Simulation summary

- a single W adatom on Mo(110) with Ga in a quarter of its top layer: r2SCAN+rVV10 (remark: the added element's arrangement is assumed) dTS(ad–Mo), shortest, lowest-barrier hop 2.25 Å, adatom height at the transition state of the easiest hop, relative to the clean surface's outermost atom 1.54 Å, q_Bader at the saddle point of the easiest hop -0.13 e, abs(ms) of the adatom from Hirshfeld partitioning, saddle point of the lowest-barrier hop 0.27 Bohr magnetons